First-principles data

DFT (r2SCAN) predicts that La<sub>2</sub>SnO<sub>2</sub>S<sub>3</sub> (Pnma) has a highest phonon frequency ω<sub>max</sub> of 519 cm^-1, an arithmetic mean of the phonon frequencies of 223 cm^-1, a Debye characteristic temperature from the first moment of the phonon spectrum of 428 K, a largest phonon DOS gap of 48 cm^-1, an E<sub>ZPE</sub> of 41.5 meV per atom and an isochoric specific heat capacity (298 K) of 0.338 J/g·K.

DFT (r2SCAN) gives MgScGaO<sub>4</sub> (Imma) a highest phonon frequency ω<sub>max</sub> of 742 cm^-1, a maximum ω<sub>LO</sub>(Γ) of 742 cm^-1, an arithmetic mean of the phonon frequencies of 389 cm^-1, a Debye characteristic temperature from the first moment of the phonon spectrum of 746 K, a largest phonon DOS gap of 0 cm^-1 and an E<sub>ZPE</sub> of 72.3 meV per atom.

DFT (r2SCAN) gives HfTi<sub>3</sub>O<sub>8</sub> (P-1) a highest phonon frequency ω<sub>max</sub> of 841 cm^-1, a maximum ω<sub>LO</sub>(Γ) of 841 cm^-1, an arithmetic mean of the phonon frequencies of 398 cm^-1, a Debye characteristic temperature from the first moment of the phonon spectrum of 763 K, a largest phonon DOS gap of 0 cm^-1 and an E<sub>ZPE</sub> of 73.9 meV per atom.

DFT (r2SCAN) predicts that K2B12H12 (Fm-3) has a highest phonon frequency ω<sub>max</sub> of 2603 cm^-1, an arithmetic mean of the phonon frequencies of 978 cm^-1, a Debye characteristic temperature from the first moment of the phonon spectrum of 1876 K, a largest phonon DOS gap of 1452 cm^-1, an E<sub>ZPE</sub> of 181.8 meV per atom and an isochoric specific heat capacity (298 K) of 1.12 J/g·K.

DFT (r2SCAN) predicts that arsenopyrite-type RuSbTe has a highest phonon frequency ω<sub>max</sub> of 274 cm^-1, a maximum ω<sub>LO</sub>(Γ) of 274 cm^-1, an arithmetic mean of the phonon frequencies of 166 cm^-1, a Debye characteristic temperature from the first moment of the phonon spectrum of 318 K, a largest phonon DOS gap of 0 cm^-1 and an E<sub>ZPE</sub> of 30.8 meV per atom.

r²SCAN+rVV10 gives Tl<sub>4</sub>HgBr<sub>6</sub> (P4/mnc) a highest phonon frequency ω<sub>max</sub> of 214 cm^-1, a maximum ω<sub>LO</sub>(Γ) of 212 cm^-1, an arithmetic mean of the phonon frequencies of 67 cm^-1, a Debye characteristic temperature from the first moment of the phonon spectrum of 129 K, a largest phonon DOS gap of 49 cm^-1 and an E<sub>ZPE</sub> of 12.5 meV per atom.

r²SCAN+U+rVV10 gives ZnNi<sub>2</sub>O<sub>3</sub>(O<sub>2</sub>) (Pmmn) (remark: has imaginary modes; may be too low, without LO-TO splitting) a highest phonon frequency ω<sub>max</sub> of 1173 cm^-1.

r²SCAN+U predicts that CoPO<sub>4</sub> (Pna2<sub>1</sub>) has a highest phonon frequency ω<sub>max</sub> of 1158 cm^-1, a maximum ω<sub>LO</sub>(Γ) of 1158 cm^-1, an arithmetic mean of the phonon frequencies of 476 cm^-1, a Debye characteristic temperature from the first moment of the phonon spectrum of 913 K, a largest phonon DOS gap of 294 cm^-1 and an E<sub>ZPE</sub> of 88.5 meV per atom.

DFT (r2SCAN) gives B2 ScMg (Pm-3m) a highest phonon frequency ω<sub>max</sub> of 268 cm^-1, an arithmetic mean of the phonon frequencies of 182 cm^-1, a Debye characteristic temperature from the first moment of the phonon spectrum of 349 K, a largest phonon DOS gap of 24 cm^-1, an E<sub>ZPE</sub> of 33.9 meV per atom and an isochoric specific heat capacity (298 K) of 0.671 J/g·K.

DFT (r2SCAN) gives ferroelectric LiNbO<sub>3</sub> (R3c) a highest phonon frequency ω<sub>max</sub> of 889 cm^-1, an arithmetic mean of the phonon frequencies of 375 cm^-1, a Debye characteristic temperature from the first moment of the phonon spectrum of 719 K, a largest phonon DOS gap of 155 cm^-1, an E<sub>ZPE</sub> of 69.7 meV per atom and an isochoric specific heat capacity (298 K) of 0.637 J/g·K. As measured, it has a Debye temperature of 583 K (4 to 10 K, calorimetric, niobium-rich crystal, heat capacity).

DFT (r2SCAN) gives α-KAlH<sub>4</sub> a highest phonon frequency ω<sub>max</sub> of 1849 cm^-1, a maximum ω<sub>LO</sub>(Γ) of 1849 cm^-1, an arithmetic mean of the phonon frequencies of 701 cm^-1, a Debye characteristic temperature from the first moment of the phonon spectrum of 1345 K, a largest phonon DOS gap of 832 cm^-1 and an E<sub>ZPE</sub> of 130.4 meV per atom.

r²SCAN+U gives 3R-AgNiO2 (R-3m) (remark: has imaginary modes; may be too low, without LO-TO splitting) a highest phonon frequency ω<sub>max</sub> of 611 cm^-1.

DFT (r2SCAN) gives Ca<sub>10</sub>(PO<sub>4</sub>)<sub>6</sub>Te (P-3) a highest phonon frequency ω<sub>max</sub> of 1140 cm^-1, a maximum ω<sub>LO</sub>(Γ) of 1140 cm^-1, an arithmetic mean of the phonon frequencies of 433 cm^-1, a Debye characteristic temperature from the first moment of the phonon spectrum of 831 K, a largest phonon DOS gap of 329 cm^-1 and an E<sub>ZPE</sub> of 80.6 meV per atom.

DFT (r2SCAN) predicts that La<sub>3</sub>TaO<sub>7</sub> (P-1) has a highest phonon frequency ω<sub>max</sub> of 832 cm^-1, an arithmetic mean of the phonon frequencies of 297 cm^-1, a Debye characteristic temperature from the first moment of the phonon spectrum of 569 K, a largest phonon DOS gap of 43 cm^-1, an E<sub>ZPE</sub> of 55.2 meV per atom and an isochoric specific heat capacity (298 K) of 0.318 J/g·K.

DFT (r2SCAN) predicts that Y<sub>4</sub>MgS<sub>7</sub> (Cm) has a highest phonon frequency ω<sub>max</sub> of 363 cm^-1 and a maximum ω<sub>LO</sub>(Γ) of 363 cm^-1.

DFT (r2SCAN) gives Cu<sub>3</sub>PO<sub>4</sub> (P-43m) (remark: has imaginary modes; may be too low, without LO-TO splitting) a highest phonon frequency ω<sub>max</sub> of 1010 cm^-1.